DFT results

Compound	Space group	System	Functional	Remark	top zone-centre optical mode [cm-1]
WAgCoCu	F-43m	-	DFT (PBEsol)	without LO-TO splitting	208
Cu2HfTe3	Imm2	-	DFT (PBEsol)	without LO-TO splitting	194
C12H10N2Te2	P1	at 3 GPa	PET-OMAD-S+D3(BJ) (machine-learned potential)	without LO-TO splitting	3053
CdZn4SeTe4	Cm	-	Stillinger-Weber (force field)	without LO-TO splitting	300